Compound  Space group  Method  Voigt–Reuss–Hill shear modulus [GPa]  Hill Young's modulus E_H [GPa]  Highest Gamma-point phonon wavenumber of the calculated cell [cm^-1]  Isotropic Poisson ratio (VRH)  Longitudinal sound velocity v_l (polycrystalline) [km s⁻¹]  Aggregate shear-wave velocity V_S [km s⁻¹]
MgLa3Ce3Sn  P-4m2, tetragonal  PET-OMat-S (machine-learned potential)  18.79  47.33  197.6  0.260  2.945  1.678